Calculated properties

Formula & Symmetry & System & Method & Remark & Calculated band gap [eV] & measured \\
\hline
Sn2SSe & Pmn21 & biaxially strained by -2% in the (010) plane & HSEsol & - & 0.65 & - \\
simple cubic bismuth & - & - & BLYP & - & 0.00 & Bi (phase not stated): band gap = 0.8 eV (monolayer, planar honeycomb bonded to SiC(0001), topologically nontrivial gap) \\
HfAsI & P3m1 & +2% biaxial (0001) strain at constant perpendicular cell length & GW (G0W0@PBE) & doubtful: the step to a band edge, which was taken from another method's bands, may not hold here & 1.88 & - \\
manganite (HMnO2) & - & - & PBE+U & - & 1.60 & - \\